Calculated properties

Q: What does r²SCAN+rVV10 with HSE06 band edges give for perovskite GdGaO3(001) contacted by rhombohedral PdCoO2(0001) (remark: this method failed a lab check: a barrier's change between two metals on one substrate; 4f levels left out)?
A: The n-type Schottky barrier is 3.00 eV and the p-type Schottky barrier is 2.82 eV.

Task: estimate the DFT-r2SCAN result for B in place of Si at the interface of NiSi2(111) on Si(111), type B (0.49×10¹⁴ per cm²) (remark: an idealized interface; this method failed its lab check).
Answer: segregation energy relative to bulk silicon -0.15 eV and energy to transfer the dopant from the NiSi2 interior to the interface -0.77 eV

Q: What does HSE06 + SOC give for the InxGa1−xAs (x = 0.5)/InxAl1−xP (x = 0.8125) interface (substrate: GaAs0.6875Sb0.3125(001))?
A: The CBM of In0.8125Al0.1875P relative to In0.5Ga0.5As is 0.503 eV, the VBM of In0.5Ga0.5As relative to In0.8125Al0.1875P is 0.609 eV, the calculated band gap of In0.5Ga0.5As is 0.717 eV and the calculated band gap of In0.8125Al0.1875P is 1.830 eV.

Task: estimate the r²SCAN+rVV10 result for Cmcm ScGe2(021) on Pnma Sn2S3(101).
Answer: shortest distance across the interface 2.87 angstrom and interfacial dipole 0.19 eV

Task: estimate the DFT-r2SCAN result for the 6H-SiC(0001)–Mg2Cu interface.
Answer: γ_int 1.31 J m-2

Task: estimate the r²SCAN+rVV10 result for chalcopyrite MgGeAs2(110) covered by cubic La2O3(110).
Answer: work of interfacial separation 1.41 J m-2, shortest distance across the interface 1.83 angstrom and interfacial dipole -2.92 eV

Task: estimate the DFT-r2SCAN result for Pt7Cu on Ge(110).
Answer: γ_int -1.39 J m-2

Q: What does DFT-r2SCAN give for WGe2 on AlGaN2(10-10)?
A: The γ_int is 2.11 J m-2.

Q: What does r²SCAN+rVV10 give for the Ta2Se/1L MoTe2 contact?
A: The unrelaxed work of separation W_sep is 0.356 J m-2, the interfacial spacing is 3.496 angstrom, the contact work function is 3.785 eV and the change in E_vac after adding the 2D layer is 0.226 eV.

Task: estimate the r²SCAN+rVV10 result for R-3m Ba3V2O8(01-12) on Pnma CaSnO3(001).
Answer: work of interfacial separation 1.25 J m-2, shortest distance across the interface 2.36 angstrom and interfacial dipole -1.15 eV

Task: estimate the r²SCAN+rVV10 result for tetragonal MgF2(100) covered by body-centered tetragonal In(001) (remark: this method failed a lab check: work of separation).
Answer: work of interfacial separation 0.23 J m-2

Task: estimate the DFT-r2SCAN result for crystalline V on amorphous ZrO2 (remark: a learned potential made the glass).
Answer: vacuum work function of the electrode cleaved from the insulator 4.679 eV and unrelaxed work of separation 4.130 J m-2

Task: estimate the r²SCAN+rVV10 result for tetragonal ZnGeP2(110)/tetragonal CuAlSe2(110) (remark: not checked against measurements).
Answer: VBM of ZnGeP2 relative to CuAlSe2 -0.06 eV and CBM of ZnGeP2 relative to CuAlSe2 -0.18 eV

Task: estimate the r²SCAN+rVV10 with HSE06 band edges result for a film of Al3Sc(111) on LiGaO2(010).
Answer: n-type Schottky barrier 0.99 eV

Q: What does r²SCAN with HSE06 band edges give for the GaAs(001)–PdCu interface (remark: this method failed its lab check)?
A: The n-type Schottky barrier is 0.66 eV and the p-type Schottky barrier is 0.57 eV.

Task: estimate the r²SCAN+rVV10 result for P63/mmc Ti(10-11) on Fdd2 Ba3P4(110) (remark: this method failed a lab check: work of separation).
Answer: work of interfacial separation 2.58 J m-2

Task: estimate the r²SCAN+rVV10 result for a film of Pd(111) on La2SiO5(−101).
Answer: interfacial separation 1.97 angstrom

Task: estimate the r²SCAN+rVV10 with HSE06 band edges result for the Au(111)/1L PbI2 contact (remark: this method failed a lab check: a barrier's change between two contacts, against spectra).
Answer: p-type Schottky barrier 2.321 eV

Task: estimate the r²SCAN with HSE06 band edges result for the Ge(001)–TiN interface (remark: this method failed its lab check).
Answer: n-type Schottky barrier 0.79 eV and p-type Schottky barrier -0.13 eV
In experiments on TiN on Ge, the Schottky barrier for electrons is 0.18 eV (n-type, sputtered, annealed at 350 C, 1 nm Ti-Ge-N interlayer) and the Schottky barrier for holes is 0.5 eV (p-type, sputtered, annealed at 350 C, 1 nm Ti-Ge-N interlayer).

Q: What does r²SCAN+rVV10 give for a film of Ag(001) on Sr-ended SrHfO3(010)?
A: The interfacial separation is 2.64 angstrom.

Task: estimate the DFT-r2SCAN result for largely disordered LuRu on a-HfO2, with 2 O/nm² at the interface (remark: a learned potential made the glass).
Answer: vacuum work function of the electrode cleaved from the insulator 3.351 eV and unrelaxed work of separation 4.481 J m-2

Task: estimate the r²SCAN+rVV10 result for cubic K2Se(110) covered by cubic Co2MnSi(110).
Answer: shortest distance across the interface 2.48 angstrom and interfacial dipole 2.34 eV

Q: What does DFT-r2SCAN give for the InGaAs2(110)–TiZn2 interface?
A: The γ_int is 0.46 J m-2.

Q: What does DFT-r2SCAN give for the GaAs(001)–TaCr2 interface?
A: The γ_int is 1.06 J m-2.